Within r2SCAN+rVV10, a surface O atom (bonded to 3 Ru, and to Al of the adsorbate; 0.1 Å above the adsorbate-free surface's top heavy atom) beside intact adsorbed AlEt3 on Ru(0001), with a quarter layer of O in hcp hollows (2×2) (coverage 0.99 per nm²) is found to have a length of the shortest oxygen–ruthenium bond of 2.06 Å, a length of the longest oxygen–ruthenium bond of 2.07 Å and a length of the O-Al bond to the adsorbed species of 1.87 Å.